Compound  Space group  Case  Theory  Calculated band-gap energy [eV]
CaScLi2Ga2  P-3m1  +1.5% biaxial strain in the (0001) plane  HSE06 hybrid DFT  0.00
Ti2MoZn3  #123  -  r²SCAN+SOC  0.00
LaCoAl4Ge2  R-3m  -  HSE12  0.00
In3Te4  #166  -  HISS  0.00
Cs2Rb2AuI3  Cmmm  -  GW (G₀W₀@r²SCAN)  5.52
Ba3La  Cmmm  on the lattice of Ba3Sr  HISS  0.00
SiSSe  #12  -  HSE06+D3  3.41
CaMg6La  #187  -  HSE06 hybrid DFT  0.00